DFT results

At the r2SCAN on HSE06 geometries level, the Ge–Si complex (Ge_Zr–Si_Zr) in monoclinic zirconia (charge +1, spin 1/2, about C1 symmetry, nucleus: Ge with 5 O at 1.80 to 1.93 Å, part of the defect, 4.77 Å from the atom with the most spin) shows a C_Q(⁷³Ge) of -21.7 MHz and a site spin magnetisation (Voronoi-cell integration) of 0.000 electrons.
According to HSE06 hybrid DFT, an O dangling bond (backed by one Ge) with added H near the interface of GeO2 on Ge(110) (distance from interface 1 into the amorphous GeO2: 1.6 Å) (remark: one site in one model) has a net spin moment of the cell at charge 0 of 0.00 Bohr magnetons.
According to transition-state theory on r2SCAN+rVV10, the reaction In-O + NH3 → In-NH2 + H-O of one molecule with one In-O bond in In2O3 glass (at one 2.21 Å bond chosen for a low-lying TS, where the attacked In has 5 O neighbors and the leaving O has 4 In, at 86°, 94° and 146° to the bond) (remark: not checked against measurements; a learned potential made the glass; other bonds change too; may be several orders of magnitude too high; the search is unsure in glasses with a metal; counted from a lower form of the glass; no tunnelling or back reaction) has a log10 per-bond rate (s⁻¹, equilibrated with 1 bar of gas, 25 °C) of -8.9.
According to r2SCAN meta-GGA, a Ga atom (bonded to 4 O; to 5 O without the defect; 2.33 Å from the defect) at interstitial H (charge +1; as a hydroxyl; nearest metals Ga at 2.3 Å, Ga at 2.3 Å, Zn at 2.4 Å, Ga at 2.7 Å and Zn at 3.0 Å) in amorphous Ga-Zn oxide (Ga:Zn = 1:1) (remark: not checked against measurements; a learned potential made the glass; includes a lasting rearrangement of the glass; without the cell's charged background, about 0.2 eV higher per unit of positive charge; with the core hole its sign may differ) has a Ga 1s XPS binding energy shift (initial-state approximation) referenced to the mean of all Ga sites in the defect-free film of 0.31 eV and an initial-state ΔBE(Ga 1s) vs. the same atom without the defect of 0.11 eV.